second transition state of Ge-Ge bond rupture in GeH2(GeH3)-GeH3, modelling germanium, by OH⁻(aq), 1 further explicit water, etchant at 1 mol/L, direct path with no adduct; at this point: H transfer | ωB97M-V/SMD//B3LYP-D4 | intrinsic atomic orbital charge on the central Ge: 0.68 e | intrinsic atomic orbital charge on the leaving Ge: -0.02 e
second transition state in the aqueous cleavage of the Ge-Ge bond of Ge(OH)-Ge at a corner of a ten-atom cage cut from germanium and capped with H, as on a (111) face (a cluster model of germanium) by OH⁻, 3 further explicit waters, etchant at 1 mol/L, direct path with no adduct; at this point: H transfer | ωB97M-V/SMD//B3LYP-D4 | intrinsic atomic orbital charge on the central Ge: 0.91 e | intrinsic atomic orbital charge on the leaving Ge: -0.07 e
transition state in the aqueous cleavage of the Ge-Ge bond of GeH2(GeH3)-GeH3 (a cluster model of germanium) by HF2⁻, 1 further explicit water, etchant at 1 mol/L, direct path with no adduct; at this point: 2 Ge-F bonds form, Ge-Ge breaks and H transfer | ωB97M-V/SMD//B3LYP-D4 | intrinsic atomic orbital charge on the central Ge: 0.73 e | intrinsic atomic orbital charge on the leaving Ge: -0.28 e
second intermediate in the aqueous cleavage of the Ge-Si bond of GeH(OH)2-SiH3 (a cluster model of SiGe) by F⁻ with NH4⁺, 3 further explicit waters, etchant at 1 mol/L, its parts already together, associative path; at this point: with the bond broken and a new group on the center | ωB97M-V/SMD//B3LYP-D4 | intrinsic atomic orbital charge on the central Ge: 1.54 e | intrinsic atomic orbital charge on the leaving Si: -0.27 e | Ge-F Wiberg bond order (new bond): 0.58